Computed values

## ordered Ge$_{0.5}$Si$_{0.5}$O$_2$ (Cc)
RPBE results
remark: doubtful: it includes the strain energy of another functional's geometry
formation energy: -2.1 eV atom⁻¹

## Cd$_4$S$_2$SeTe (P4mm)
optB88-vdW results
formation energy: -0.5 eV atom⁻¹

## ordered In$_{0.8}$Ga$_{0.2}$N (Imm2)
LDA results
formation energy: -0.3 eV atom⁻¹

## ScB2N3 (P63/mmc)
PET-OMat-S (machine-learned potential) results
remark: doubtful: it includes the strain energy of another functional's geometry
formation energy: 0.3 eV atom⁻¹

## RbVF$_3$ (Pm$\bar{3}$m)
RPBE results
remark: doubtful: it includes the strain energy of another functional's geometry
formation energy: -2.5 eV atom⁻¹

## Cd$_2$HfZrO$_6$ (Fm$\bar{3}$m)
AM05 results
remark: doubtful: it includes the strain energy of another functional's geometry
formation energy: -2.1 eV atom⁻¹

## CoTl$_3$ (P4$_2$/mnm)
PBE results
remark: doubtful: it includes the strain energy of another functional's geometry
formation energy: 0.3 eV atom⁻¹

## Cr$_2$Cu$_2$C (P4/mmm)
PBE results
remark: not the ground state; doubtful
formation energy: 0.4 eV atom⁻¹

## Hf$_2$Ti$_3$CN$_4$ (R$\bar{3}$m)
PBEsol results
formation energy: -1.7 eV atom⁻¹

## Pb2SnTiO6 (P4/mmm)
PBEsol results
formation energy: -1.9 eV atom⁻¹

## Ge$_2$Si$_3$C$_3$Sn$_2$ (P3m1)
LDA results
remark: doubtful: it includes the strain energy of another functional's geometry
formation energy: 0.4 eV atom⁻¹

## Ga5P2As3 (R3m)
PET-MAD-S 1.6 (machine-learned potential) results
formation energy: -0.5 eV atom⁻¹

## Cs$_2$Pb$_2$Cl$_3$Br$_3$ (P$\bar{4}$m2)
r2SCAN+rVV10+SOC results
remark: doubtful: it includes the strain energy of another functional's geometry
formation energy: -1.7 eV atom⁻¹

## Pb$_2$ZrTiO$_6$ (R3m)
r²SCAN results
remark: doubtful: it includes the strain energy of another functional's geometry
formation energy: -2.6 eV atom⁻¹

## Pb3Sn3STe5 (Pmmm)
vdW-DF-cx results
remark: doubtful: it includes the strain energy of another functional's geometry
formation energy: -0.4 eV atom⁻¹

## CSi$_{11}$ (Cm)
PBEsol results
formation energy: 0.1 eV atom⁻¹

## ordered Zr$_{0.5}$Hf$_{0.5}$Si (Pm)
PBE results
remark: doubtful: it includes the strain energy of another functional's geometry
formation energy: -0.9 eV atom⁻¹

## CdMnS$_2$ (P3m1)
PBE results
formation energy: -0.6 eV atom⁻¹

## MgMnS2 (Cm)
SCAN results
remark: not the ground state; doubtful: it includes the strain energy of another functional's geometry
formation energy: -1.2 eV atom⁻¹

## GeC$_3$O$_8$ (C2)
LDA results
remark: doubtful: it includes the strain energy of another functional's geometry
formation energy: -1.4 eV atom⁻¹

## TaWGe$_2$ (P4/mmm)
PBE results
formation energy: 0.5 eV atom⁻¹

## AsSbSeTe$_2$ (Imm2)
rev-vdW-DF2 results
formation energy: 0.0 eV atom⁻¹

## Sr2HfTiO6 (Pmm2)
PBEsol results
formation energy: -3.4 eV atom⁻¹

## Ge$_2$Al$_2$Se$_5$ (P$\bar{3}$m1)
PET-OMAD-S (machine-learned potential) results
remark: doubtful: it includes the strain energy of another functional's geometry
formation energy: -0.5 eV atom⁻¹

## TaNbB2 (R-3m)
MACE-MPA-0 (machine-learned potential) results
formation energy: -0.6 eV atom⁻¹

## WReS$_4$, isolated sheet
PBEsol results
formation energy: -0.6 eV atom⁻¹

## TaMo$_2$GeSi$_5$ (Cm)
PBEsol results
formation energy: -0.5 eV atom⁻¹

## ordered Hf$_{0.5}$Ti$_{0.5}$Si$_2$ (Amm2)
PBE results
formation energy: -0.6 eV atom⁻¹

## TaPtSe$_2$Te$_2$ (P3m1)
rev-vdW-DF2 results
formation energy: -0.4 eV atom⁻¹

## Sc$_2$BN$_3$ (P$\bar{3}$m1)
LDA results
formation energy: -1.2 eV atom⁻¹

## ordered NiSi$_{0.25}$Ge$_{0.75}$ (Pm)
PBEsol results
formation energy: -0.4 eV atom⁻¹

## HfTiV$_2$O$_8$ (C222)
r²SCAN results
remark: doubtful: it includes the strain energy of another functional's geometry
formation energy: -3.0 eV atom⁻¹